Simulation summary

Mg2Pt9Sb [No. 123] by DFT-HSE06 -> density of states within about 0.4 eV of the Fermi level 0.480 states/eV per atom
neptunium diarsenide (NpAs2) [No. 129] by PBEsol+SOC -> density of states within about 0.4 eV of the Fermi level 1.506 states/eV per atom, largest spin moment on one atom 2.459 μB, largest orbital moment on one atom, in size 2.935 μB; vs experiment: ordered moment 1.45 μB (single crystal, for Np, ferromagnetic phase below 18 K, moments along c, neutron diffraction)
Pd3NiGa4 [No. 146] by AM05 -> density of states within about 0.4 eV of the Fermi level 0.313 states/eV per atom
Ti4NbAl11 [No. 99], neutral Ti vacancy defect (site 4 of 4), 64-site supercell by DFT-r2SCAN -> density of states within about 0.4 eV of the Fermi level 0.385 states/eV per atom
BaAlP2O8 [No. 164], neutral P vacancy defect, 36-site supercell by WC (remark: doubtful: the average over energy may be far from the value at the Fermi level itself, and can even change the other way) -> density of states within about 0.4 eV of the Fermi level 0.484 states/eV per atom
Mo6SnPb [No. 200] by TM -> density of states within about 0.4 eV of the Fermi level 0.605 states/eV per atom
Ba2SrAg2 [No. 127], neutral Ba-on-Sr antisite defect, 30-site supercell by DFT-r2SCAN -> density of states within about 0.4 eV of the Fermi level 0.772 states/eV per atom
Zr6RhBi2 [P-62m] by DFT-PBEsol -> density of states within about 0.4 eV of the Fermi level 0.845 states/eV per atom
Ca2TiIr3 [No. 194], neutral Ti vacancy defect, 36-site supercell by DFT-PBEsol -> density of states within about 0.4 eV of the Fermi level 0.713 states/eV per atom
Co2HfSi2 [No. 139] by r²SCAN+SOC -> density of states within about 0.4 eV of the Fermi level 0.476 states/eV per atom
Hf3ZrS7Te [No. 6] by HSE06+D3(BJ) (remark: doubtful: the average over energy may be far from the value at the Fermi level itself, and can even change the other way) -> density of states within about 0.4 eV of the Fermi level 0.064 states/eV per atom
Pd2AuZn6 [No. 189] by WC -> density of states within about 0.4 eV of the Fermi level 0.317 states/eV per atom
Ta2NbRu4Co5 [Pm], neutral Co vacancy (next to 4 Co, 2 Nb, 4 Ru and 2 Ta), 24-atom cell by MVS -> density of states within about 0.4 eV of the Fermi level 1.145 states/eV per atom
Mn4InCo7Si4 [No. 227], dopants on mutually distant sites by DFT-PBEsol -> density of states within about 0.4 eV of the Fermi level 0.446 states/eV per atom, spin polarisation near the Fermi level 10.53 %, net spin moment of the cell 40 μB, largest spin moment on one atom 3.081 μB
A15 Cr3Pt [Pm-3n] by vdW-DF2 -> density of states within about 0.4 eV of the Fermi level 1.422 states/eV per atom
Ba3Pd4Au4 [No. 121], neutral Pd vacancy defect, 33-site supercell by DFT-r2SCAN (remark: doubtful: the average over energy may be far from the value at the Fermi level itself, and can even change the other way) -> density of states within about 0.4 eV of the Fermi level 0.200 states/eV per atom
MgTa2Pd9 [No. 123], Mo dopant on a Ta site, 1 in every 8 substituted by BEEF-vdW -> density of states within about 0.4 eV of the Fermi level 0.345 states/eV per atom, spin polarisation near the Fermi level 23.01 %, largest spin moment on one atom 1.585 μB
Cd4La3GdPd8 [No. 166] by DFT-PBEsol -> density of states within about 0.4 eV of the Fermi level 0.532 states/eV per atom, spin polarisation near the Fermi level -8.77 %, largest spin moment on one atom 6.816 μB
Hf3Zr2Ti2N7 [C2/m] by OFR2 -> density of states within about 0.4 eV of the Fermi level 0.397 states/eV per atom
L21 ScCu2Al, neutral Cu-on-Al antisite defect, 32-site supercell by r²SCAN-L -> density of states within about 0.4 eV of the Fermi level 0.440 states/eV per atom
RuIr3 [No. 194], Pd dopant on an Ir site, 1 in every 18 substituted by DFT-HSE06 -> density of states within about 0.4 eV of the Fermi level 0.868 states/eV per atom
HfV6Ga6 [No. 71], neutral Ga vacancy defect (13-fold site), 26-site supercell by DFT-PBEsol (remark: doubtful: it relaxed to a cell whose proportions differ from the given one's by over 8%) -> density of states within about 0.4 eV of the Fermi level 0.893 states/eV per atom
Hf2RuSi2 [No. 12] by SOGGA -> density of states within about 0.4 eV of the Fermi level 0.487 states/eV per atom
hexagonal PtSn by r²SCAN-L -> density of states within about 0.4 eV of the Fermi level 0.361 states/eV per atom